Computed values

Crystal; Space group; System; Method; Remark; Result
AlNi7; I4/mmm; -; EAM (force field); -; "elastic constant C44 126.2 GPa; Poisson's ratio (Hill average) 0.317; longitudinal speed of sound in a polycrystal 5.759 km/s; transverse speed of sound in a polycrystal 2.979 km/s; elastic Debye temperature 447.1 K"
NaYSSe; R3m; -; MACE-MPA-0 (machine-learned potential); -; volume 24.7 Å³ per atom
(001) Sc5S2 surface; C2/c; t_film = 9.3 Å; r2SCAN; -; surface energy 1.32 J/m²
Co8Nb3Ta; P3m1; neutral vacancy on the cobalt sublattice (V_Co) (site 2 of 4), 36-atom cell, chemical potentials of the pure elements; r2SCAN+rVV10; -; defect formation energy 2.24 eV
(100) Au5Hf surface; C2/m; t_film = 17.6 Å; HSE06; -; work function 4.91 eV
HBiSe2O6; Cc; two-dimensional crystal, 3-layer stack; SCAN; -; computed smallest direct gap 3.735 eV
CoMn2O6; C2/m; two-dimensional crystal, 2-layer stack; r2SCAN; not the ground state; net moment 0.78 μB per atom
Sn4Au2Sr3; C2/m; -; MACE-MPA-0 (machine-learned potential); -; volume 29.3 Å³ per atom
NbNi; P4/mmm; (101) surface, 13.2 Å film; WC; -; density of states within about 0.2 eV of the Fermi level 1.097 states/eV per atom
Al3NiPt2; R3m; gallium substitutional on aluminum (Ga_Al) (site 1 of 3), sublattice concentration 1/12; PBEsol+DMFT; -; "largest lasting moment of a d shell in the paramagnet 0.137 μB; largest instantaneous moment of a d shell 1.033 μB"
(001) AlPtSc surface; Pnma; t_film = 11.3 Å; HSE12s+SOC; doubtful: it includes the strain energy of another functional's geometry; surface energy 1.79 J/m²
silver(I) arsenate; P-1; neutral vacancy on the oxygen sublattice (V_O) (site 2 of 4), simulation box of 32 atoms; r2SCAN; -; "mean outward shift of the defect site's first shell of neighbours -0.176 Å; largest shift of a host atom 0.428 Å"
Zn9Ti2La; C2/m; neutral vacancy on the zinc sublattice (V_Zn) (6-fold site), simulation box of 36 atoms; HSE06; -; "density of states within about 0.4 eV of the Fermi level 0.316 states/eV per atom; spin polarisation near the Fermi level -5.87 %; net spin moment of the cell 10.55 μB; largest spin moment on one atom 1.318 μB"
VNiGa2; P4/mmm; (110) surface, 3.8 Å film; r2SCAN; -; surface energy 1.56 J/m²
(001) IrNb surface; Pmma; t_film = 14.5 Å; PET-OMAD-S (machine-learned potential); -; surface energy 2.45 J/m²
RhRuSrP2; I-4m2; hafnium substitutional on strontium (Hf_Sr), sublattice concentration 1/5; r2SCAN+SOC; doubtful: the cell's symmetry or starting geometry may have kept it from a lower structure; density of states within about 0.4 eV of the Fermi level 0.452 states/eV per atom